beta-Si3N4 (space group P63/m, #176) (started as P63/m) was studied in PET-OMat-S (machine-learned potential), where its elastic tensor component C44 equals 95.12 GPa. In experiments on Si3N4 (P63/m), the C44 is 117 GPa (β, gas-pressure sintered polycrystal, single-crystal constants derived from X-ray elastic constants via Kröner model, X-ray diffraction).
Y2Sc5InN8 (space group P4/mmm, #123) was studied in GGA-PBEsol, where its unit-cell edge length a equals 4.614 Å, its unit cell dimension c equals 9.161 Å, its ρ_calc equals 5.359 g/cm^3 and its average nearest-neighbor distance equals 2.274 Å.
Within mBJ, ordered Sn0.5Ge0.5S2 (space group P-3m1, #164) is found to have an electron band mass of 0.51 m_e.
Within DFT-LDA, cubic PbTiO3 is found to have a reciprocal of the direction-averaged inverse hole effective mass of 0.438 m_e.
Within r2SCAN meta-GGA, ordered In0.75Ga0.25N (space group Pm, #6) (on the lattice of In3AlN4) is found to have an average nearest-neighbor distance of 2.040 Å and a ⟨dNN⟩ (Ga site, 4-fold coordination) of 1.981 Å.
Ba2FeNbO6 (space group P4/mmm, #123) (-1.5% biaxial strain in the (001) plane) was studied in GGA-PBE, where its DOS within ~0.2 eV of EF equals 0.232 states/eV per atom, its degree of spin polarisation around EF equals -51.68 %, its largest local magnetic moment (spin contribution) equals 3.415 μB, its energy difference ΔE with respect to the unstrained lattice equals 5.269 meV per atom and its direction-averaged in-plane stress σip (positive for tension) equals -3.944 GPa.
ordered Mg0.75Hg0.25 (space group Pm-3m, #221) (on the lattice of Mg3In) was studied in GGA-PBE (remark: doubtful), where its average Fermi velocity equals 10.08 10⁵ m/s.
Within MACE-MPA-0 (machine-learned potential), BaSrCu2O4 (space group Amm2, #38) (-1.6% uniaxial strain along [100]) is found to have a V/N of 15.8 Å3/atom.
Within rigid-ion Morse (force field), Sr2ZrSnO6 (space group Pmm2, #25) (remark: doubtful) is found to have a Hill-averaged shear modulus GH of 97.42 GPa, a VRH Young's modulus of 245.0 GPa, an elastic tensor component C11 of 349.2 GPa, an elastic tensor component C12 of 78.58 GPa, an elastic tensor component C13 of 80.13 GPa and an elastic tensor component C33 of 338.6 GPa.
Within r2SCAN meta-GGA, delta-WN (space group P-6m2, #187) is found to have a DOS within ~0.2 eV of EF of 0.493 states/eV per atom and an average Fermi velocity of 7.289 10⁵ m/s.
InGa2Bi3 (space group P3m1, #156) (+1.6% biaxial strain in the (0001) plane, other dimensions held) was studied in PBEsol+D3, where its DOS within ~0.2 eV of EF equals 0.120 states/eV per atom.
Within PET-OMat-S (machine-learned potential), CuRuCoNi (space group F-43m, #216) is found to have a lowest q = 0 optical phonon frequency ν_opt (minus sign if imaginary) of 176.0 1/cm.
Within rSCAN, WMo2Si6 (space group C222, #21) (+1.5% biaxial strain in the (010) plane) (remark: doubtful: the gap is so narrow that the bands may be crossed or inverted) is found to have a calculated Eg^dir of 0.634 eV.
MgMn5O7F (space group R3m, #160) was studied in r2SCAN meta-GGA, where its largest local magnetic moment (spin contribution) equals 4.520 μB.
Within rev-vdW-DF2, Sn2OH2 (space group C2/m) (+1.5% biaxial strain in the (010) plane) is found to have a unit-cell edge length a of 9.186 Å, a unit-cell edge length b of 7.685 Å, a unit cell dimension c of 4.952 Å, a ρ_calc of 4.872 g/cm^3, an average nearest-neighbor distance of 2.004 Å and a minimum distance from Sn to its nearest neighbors of 1.920 Å.
ordered PdSe0.5S1.5 (space group Pc, #7) (+1.6% biaxial strain in the (001) plane, other dimensions held) was studied in TPSS, where its DOS within ~0.4 eV of EF equals 0.162 states/eV per atom.
PbSi (space group I-4m2) was studied in PET-MAD-S 1.6 (machine-learned potential), where its V/N equals 24.5 Å3/atom.
CuAu-ordered In0.5Ga0.5P was studied in GGA-PBE, where its V/N equals 23.7 Å3/atom.
Within GGA-PBE, SrCuZnGe2 (space group I-4m2) (+1.5% biaxial strain in the (001) plane) is found to have a V/N of 20.2 Å3/atom.
Nb3Mo3CN5 (space group P3m1, #156) was studied in AM05 (remark: doubtful: it includes the strain energy of another functional's geometry), where its E_f equals -0.72 eV atom⁻¹.
CuPt-ordered InP0.5As0.5 (+0.5% uniaxial strain along [0001]) was studied in PET-OMAD-S (machine-learned potential) (remark: without LO-TO splitting), where its highest Γ-point phonon frequency equals 303 1/cm.
Within GGA-PBEsol, ordered Ta3Ge0.5Si0.5 (space group Pm-3, #200) (+1% biaxial strain in the (001) plane) is found to have a calculated band gap of 0.00 eV.
Within GGA-PBEsol, TbAg2Ga (space group Fm-3m, #225) is found to have a calculated band gap of 0.00 eV.
Within SevenNet-0+D3(BJ) (machine-learned potential), Lu2AsPO8 (space group I-4m2) is found to have a Hill-averaged shear modulus GH of 63.09 GPa, a VRH Young's modulus of 166.1 GPa, an elastic tensor component C11 of 268.2 GPa, an elastic tensor component C12 of 51.35 GPa, an elastic tensor component C13 of 101.2 GPa and an elastic tensor component C33 of 341.0 GPa.